VSSe, 2D slab; PBEsol; density of states within about 0.2 eV of the Fermi level: 0.696 states/eV per atom; spin polarisation near the Fermi level: -4.48 %; largest spin moment on one atom: 0.331 μB
hexagonal AgCo in P-6m2, biaxially strained by -3% in the (11-20) plane; LDA; density of states within about 0.2 eV of the Fermi level: 1.333 states/eV per atom; mean Fermi velocity: 2.620 10⁵ m/s; spin polarisation near the Fermi level: -76.44 %; largest spin moment on one atom: 1.645 μB
L12 Pt3Ti; LDA; density of states within about 0.2 eV of the Fermi level: 0.401 states/eV per atom; mean Fermi velocity: 2.584 10⁵ m/s
calcite-type VBO3 in R-3c, +1% equibiaxial strain in (0001), other strain components zero; PBEsol; density of states within about 0.2 eV of the Fermi level: 0.420 states/eV per atom; spin polarisation near the Fermi level: 100 %; largest spin moment on one atom: 1.910 μB; energy relative to the unstrained cell: 3.150 meV/atom; mean in-plane stress, positive in tension: 5.531 GPa
trigonal GaCuSe2 in P3m1; PBE; density of states within about 0.2 eV of the Fermi level: 0.193 states/eV per atom; mean Fermi velocity: 2.569 10⁵ m/s
HfSnS4 in Cmmm, +1.5% biaxial strain in the (001) plane; WC; density of states within about 0.2 eV of the Fermi level: 0.079 states/eV per atom
trigonal Cu2Pt3Co in P3m1, biaxially strained by -4.5% in the (11-20) plane; PBEsol; density of states within about 0.2 eV of the Fermi level: 0.801 states/eV per atom; spin polarisation near the Fermi level: -35.91 %; largest spin moment on one atom: 1.764 μB; energy relative to the unstrained cell: 70.37 meV/atom; mean in-plane stress, positive in tension: -17.42 GPa
rhombohedral InB3As4 in R3m, P = 3 GPa; PBE; density of states within about 0.2 eV of the Fermi level: 0.242 states/eV per atom
hexagonal TiSSe in P-6m2; SCAN (remark: doubtful); density of states within about 0.2 eV of the Fermi level: 0.230 states/eV per atom
monoclinic Cu5Ir in C2/m; PBE; density of states within about 0.2 eV of the Fermi level: 0.570 states/eV per atom
Ag2CuAl in P4/mmm, at 16 GPa; PBEsol; density of states within about 0.2 eV of the Fermi level: 0.272 states/eV per atom; mean Fermi velocity: 11.21 10⁵ m/s
ScHfCu2 in P4/mmm, +0.5% uniaxial strain along [100]; PBEsol; density of states within about 0.2 eV of the Fermi level: 1.120 states/eV per atom; energy relative to the unstrained cell: 0.043 meV/atom; uniaxial stress, positive in tension: 0.227 GPa
hexagonal SiGe in P6_3/mmc; GFN1-xTB (tight binding); density of states within about 0.2 eV of the Fermi level: 0.492 states/eV per atom; mean Fermi velocity: 6.308 10⁵ m/s; shear modulus (Hill average): 35.67 GPa; Young's modulus (Hill average): 96.08 GPa; energy relative to the P3m1 structure: 369.0 meV/atom
SnWS2Se2, sheet; PBEsol; density of states within about 0.2 eV of the Fermi level: 0.320 states/eV per atom
tetragonal MnVP in P4/nmm, biaxially strained by +2% in the (110) plane; PBE; density of states within about 0.2 eV of the Fermi level: 0.801 states/eV per atom; spin polarisation near the Fermi level: -27.47 %; largest spin moment on one atom: 1.596 μB; energy relative to the unstrained cell: 13.37 meV/atom; mean in-plane stress, positive in tension: 8.467 GPa
tetragonal Ga2Ag in P4/mmm; PBE; density of states within about 0.2 eV of the Fermi level: 0.339 states/eV per atom; mean Fermi velocity: 10.17 10⁵ m/s
cubic antiperovskite MgCNi3; LDA; density of states within about 0.2 eV of the Fermi level: 0.848 states/eV per atom; shear modulus (Hill average): 68.47 GPa; Young's modulus (Hill average): 185.5 GPa; elastic constant C11: 386.0 GPa; elastic constant C12: 125.6 GPa; elastic constant C44: 43.19 GPa
monoclinic Co2RhIr in Cm, ε_[010] = +2%, uniaxial; optB86b-vdW; density of states within about 0.2 eV of the Fermi level: 1.455 states/eV per atom; mean Fermi velocity: 3.071 10⁵ m/s; spin polarisation near the Fermi level: -8.49 %; largest spin moment on one atom: 1.144 μB
cubic WCs2Cl6 in Fm-3m, constrained to the Rb2WCl6 lattice; PBEsol; density of states within about 0.2 eV of the Fermi level: 1.173 states/eV per atom; shear modulus (Hill average): 9.77 GPa; Young's modulus (Hill average): 25.42 GPa; elastic constant C11: 30.58 GPa; elastic constant C12: 16.74 GPa; elastic constant C44: 12.30 GPa
hexagonal InAlZr4N2 in P-6m2; LDA; density of states within about 0.2 eV of the Fermi level: 0.368 states/eV per atom
tetragonal ZnCuO2 in P-4m2; PBEsol; density of states within about 0.2 eV of the Fermi level: 0.654 states/eV per atom; mean Fermi velocity: 1.896 10⁵ m/s; spin polarisation near the Fermi level: -38.75 %; largest spin moment on one atom: 0.488 μB
TaNbN2 in P4/mmm; MS2; density of states within about 0.2 eV of the Fermi level: 0.398 states/eV per atom; mean Fermi velocity: 8.659 10⁵ m/s
orthorhombic Pd2GeSi in Pmc2_1; SCAN; density of states within about 0.2 eV of the Fermi level: 0.228 states/eV per atom
tetragonal LiInO in P4/mmm; PBE+D3(BJ); density of states within about 0.2 eV of the Fermi level: 0.138 states/eV per atom
CrWSn2S8, 2D slab; optB86b-vdW (remark: doubtful: the average over energy may be far from the value at the Fermi level itself, and can even change the other way); density of states within about 0.2 eV of the Fermi level: 0.401 states/eV per atom
cubic VKAg2F6 in Fm-3m; PBE; density of states within about 0.2 eV of the Fermi level: 0.798 states/eV per atom; spin polarisation near the Fermi level: 91.16 %; largest spin moment on one atom: 1.582 μB
tetragonal ZnPbSSe in P4/mmm, P = 2 GPa; PBEsol; density of states within about 0.2 eV of the Fermi level: 0.213 states/eV per atom; mean Fermi velocity: 7.473 10⁵ m/s
orthorhombic Ga4NSb3 in Amm2; LAK; density of states within about 0.2 eV of the Fermi level: 0.235 states/eV per atom
SnSTe, sheet, on the lattice of MoSTe; LDA; density of states within about 0.2 eV of the Fermi level: 0.945 states/eV per atom
orthorhombic AlGaNAs in Pmm2, sheared by +3.6% between the [001] and [100] axes; PBE; density of states within about 0.2 eV of the Fermi level: 0.165 states/eV per atom; mean Fermi velocity: 4.736 10⁵ m/s; energy relative to the unstrained cell: 4.701 meV/atom; shear stress: 2.526 GPa
hexagonal BiSbSe4 in P-6m2; PBE+D3(BJ); density of states within about 0.2 eV of the Fermi level: 0.607 states/eV per atom
cubic CuFeSr2O6 in Fm-3m; PBE+U; density of states within about 0.2 eV of the Fermi level: 0.478 states/eV per atom; spin polarisation near the Fermi level: -32.17 %; largest spin moment on one atom: 3.190 μB